With harmonic transition-state theory on r2SCAN+rVV10//rev-vdW-DF2, we obtain for the reaction IrCl(CO)2* → IrCl(CO)* + CO* on Ir(111) (remark: the same calculation in rev-vdW-DF2 missed its lab check on barriers) a log10(k1/s⁻¹), forward step, T = 200 °C of 9.0, a log10(k1/s⁻¹), forward step, T = 300 °C of 9.7, a log10(k1/s⁻¹), forward step, T = 400 °C of 10.3 and a log10 of the reverse rate constant in s⁻¹ at 300 °C, per site at unit coverages of 5.4.

With binary-encounter-Bethe (BEB) theory on Hartree-Fock orbitals with an ωB97M-V threshold, we obtain for gaseous BiPh3 (name: triphenylbismuth) (remark: not checked against measurements) an electron-impact total ionization cross section (TICS) at 70 eV of 42.4 Å², an electron-impact total ionization cross section (TICS) at 100 eV of 40.9 Å², an electron-impact total ionization cross section (TICS) at 200 eV of 31.9 Å², an electron-impact total ionization cross section (TICS) at 500 eV of 18.5 Å² and an electron-impact total ionization cross section (TICS) at 1000 eV of 11.2 Å².

With B3LYP-D4/C-PCM, we obtain for the second intermediate in the aqueous cleavage of the Si-Ge bond of Si(OSiH3)(GeH3)2-GeH3 (a cluster model of SiGe under its native oxide) by OH⁻ (3 further explicit waters, etchant at 1 mol/L, associative path; at this point: with the bond broken and a new group on the center) a Si–Ge distance to the leaving group of 4.486 Å.

With ωB97M-V//ωB97X-D3(BJ), we obtain for the gas-phase dissociation In(O)H⁺ → InH⁺ + O (remark: not checked against measurements) a reaction energy for dissociation at 0 K of 2.38 eV.

With r2SCAN+rVV10, we obtain for Pca2₁ HfO2 with Al on 6.25% and Nb on 6.25% of the cation sites ((001) film, -2% biaxial strain, Hf28Al2Nb2O64 SQS cell, single domain, axis 1 = long axis, axis 3 ∥ P (fluorite reference)) (remark: not checked against measurements) an elastic stiffness C44 of 98 GPa, an elastic stiffness C55 of 101 GPa and an elastic stiffness C66 of 137 GPa.

Calculations on the gas-phase reaction cyclo[CH(CH3)CH2CH2CH2CH2] → cyclo[C(CH3)CH2CH2CH2CH2] + H with ωB97M-V//PBE0-D3(BJ) (remark: not checked against measurements) yield an enthalpy change for the reaction at 298 K of 392.2 kJ mol⁻¹.

Calculations on the Σ7 (321)[-111] symmetric tilt grain boundary in fcc Au with PBEsol + Landauer transport (remark: the same calculation in r2SCAN missed its lab check) yield an area-normalized resistance of 0.286 fΩ m², a mean electron reflectivity of 20.1 % and a Landauer conductance divided by cross-sectional area of 0.7019 ×10¹⁵ S/m².

Calculations on the AbA BcB stacking state of parallel-aligned bilayer H-MoTe2 (with -2% biaxial strain applied, stacking notation starts at the bottom, capitals mark anions) with rev-vdW-DF2 (remark: not checked against measurements; sensitive to the choice of valence shells) yield a distance from the top atomic plane of the lower layer to the bottom atomic plane of the upper layer of 3.489 Å.

With rev-vdW-DF2, we obtain for surface decomposition of N(CH3)2* to CH3NCH2* + H* on the Al termination of Al3Ti(110) (remark: this method missed its lab check) an intrinsic activation energy of the surface step, from the adsorbed reactant of 1.24 eV.

Calculations on an O atom (bonded to 1 In and 2 Zn at 1.88 to 2.07 Å) in amorphous-phase InGaZnO4 (pristine, quenched model 5) with LAK on r2SCAN geometries (remark: such values missed their lab check; a learned potential made the glass) yield a ¹⁷O quadrupole coupling constant (C_Q) of 2.50 MHz.

With r2SCAN+SOC + Boltzmann transport with a constant mean free path, we obtain for lutetium rhodium germanide (Lu4Rh7Ge6) (space group No. 229) (r²SCAN geometry) (remark: not checked against measurements) a transverse Lorentz-force magnetoresistance Δρ/ρ (mean over three axes, B × MFP = 100 T nm) of 2.1 %, a transverse Lorentz-force magnetoresistance Δρ/ρ (mean over three axes, B × MFP = 1000 T nm) of 56 %, an orbital LMR at B × MFP = 100 T nm (mean of three axes) of 0.98 % and an orbital LMR at B × MFP = 1000 T nm (mean of three axes) of 18 %.

With RPBE, we obtain for Ru migration by the vacancy mechanism in Rh (space group Fm-3m) (path: the lowest for long-range travel, on Rh's site, paired with a vacancy of Rh) a migration energy ΔEm of 2.05 eV.